## Cs2IBr3F2 (I4mm)
HISS results
calculated electronic band gap: 3.65 eV

## CdTiN2 (Pna21)
PET-OMat-S+D3(BJ) (machine-learned potential) results
E_f: -0.76 eV/atom

## Cs2LiRhCl6 (P-3m1), neutral lithium-on-chlorine antisite defect (Li_Cl), 30-atom supercell, referenced to the pure elements
DFT-PBEsol results
formation enthalpy: 1.50 eV

## Ca3MgN (Pm-3m), carbon substitutional on nitrogen (C_N), substitution level 1/7
DFT-PBEsol results
electronic density of states near the Fermi level (within about 0.4 eV): 0.720 states/eV per atom

## rhombohedral LaAlO3 (R-3c), Hg substituting for Al, 1 in 14
PBE0 results
net spin magnetisation per cell: 1 Bohr magnetons
highest spin magnetic moment among all atomic sites: 0.254 Bohr magnetons

## Mn6CoPt (P4/mmm), Ir substituting for Co, 1 in 4
DFT (r2SCAN) results
remark: doubtful: it includes the strain energy of another functional's geometry
energy of substitution: -1.39 eV

## FeCo9 (P-6m2)
OFR2 results
remark: doubtful: it includes the strain energy of another functional's geometry
E_f: 0.03 eV/atom

## PdAu4Ag4 (I4/mmm)
MACE-MPA-0 (machine-learned potential) results
E_f: -0.08 eV/atom

## CdIn2SnP4 (I-42m)
DFT-PBEsol results
Debye temperature from elastic wave velocities: 288.8 K

## In4AlP2Sb3 (Imm2)
PET-OMat-S (machine-learned potential) results
shear modulus (VRH average): 23.54 GPa
Young's modulus E in the Hill approximation: 60.42 GPa
Voigt-Reuss-Hill Poisson ratio ν_VRH: 0.283
Vickers hardness (empirical model): 3.555 GPa
longitudinal sound velocity v_l (polycrystalline): 3.977 km/s
transverse elastic wave velocity in the polycrystal: 2.188 km/s

## SrAu2Al2, (100) film, about 9 Å thick (on the ordered crystal's own axes)
GAM results
electronic density of states near the Fermi level (within about 0.2 eV): 0.624 states/eV per atom

## Cs2ZnF5 (P4/mmm), neutral fluorine vacancy (V_F) (6-fold site), simulation box of 32 atoms
DFT (r2SCAN) results
electronic density of states near the Fermi level (within about 0.4 eV): 0.464 states/eV per atom

## Co2AlSi, (110) film, about 8 Å thick (on the ordered crystal's own axes), with Ga for the outermost Al
HISS results
electronic density of states near the Fermi level (within about 0.2 eV): 0.253 states/eV per atom
spin polarization near E_F: 13.63 %
highest spin magnetic moment among all atomic sites: 1.139 Bohr magnetons

## copper(I) iodide (CuI) (P-3m1), 2D sheet, layer number N = 1
r2SCAN+D3(BJ) results
electron affinity: 2.30 eV
measured: CuI (F-43m): electron affinity 3 eV

## VTa2NbC4 (R-3m), molybdenum substitutional on niobium (Mo_Nb), substitution level 1/4
DFT-PBEsol results
electronic density of states near the Fermi level (within about 0.4 eV): 0.380 states/eV per atom

## BaSrSbI (R3m), (11-20) face, 9.8-Å-thick slab
hybrid DFT (HSE06) results
surface formation energy: 0.50 J m-2